Task: estimate the DFT-r2SCAN result for the 13 O atoms (those within 4 Å of the defect) at an O vacancy holding one H (charge +1; as H on metal; the missing O was bonded to 4 In; nearest metals In at 2.0 Å, In at 2.1 Å, In at 2.2 Å, In at 2.9 Å and In at 3.5 Å) in In2O3 in the amorphous phase (remark: not checked against measurements; a learned potential made the glass; without the cell's charged background, about 0.2 eV higher per unit of positive charge).
Answer: mean initial-state O 1s binding-energy shift (relative to the same atoms without the defect) 0.04 eV

Task: estimate the DFT-r2SCAN result for the 96 O atoms in amorphous Ga-Zn oxide (Ga:Zn = 2:1) (defect-free, quenched sample 8) (remark: not checked against measurements; a learned potential made the glass).
Answer: mean initial-state O 1s binding-energy shift (of the 53 bonded to 2 Ga and 1 Zn, relative to the mean of all) 0.03 eV, mean initial-state O 1s binding-energy shift (of the 5 bonded to 2 Ga and 2 Zn, relative to the mean of all) 0.06 eV, mean initial-state O 1s binding-energy shift (of the 23 bonded to 3 Ga, relative to the mean of all) 0.14 eV and mean initial-state O 1s binding-energy shift (of the 11 bonded to 1 Ga and 2 Zn, relative to the mean of all) -0.37 eV

Task: estimate the DFT-r2SCAN result for the 13 O atoms (those within 4 Å of the defect) at an O vacancy holding one H (charge -1; as H on metal; the missing O was bonded to 1 In and 2 Zn; nearest metals Zn at 1.2 Å, In at 1.8 Å, Zn at 2.0 Å, Zn at 3.2 Å and Zn at 3.3 Å) in a-In–Ga–Zn–O with cation ratio In:Ga:Zn = 2:1:3 (remark: not checked against measurements; a learned potential made the glass; it may ionize in a larger cell; metals trap two of the electrons, and in HSE06 such forms are almost never as stable as charge +1; without the cell's charged background, about 0.2 eV higher per unit of positive charge).
Answer: mean initial-state O 1s binding-energy shift (relative to the same atoms without the defect) -0.06 eV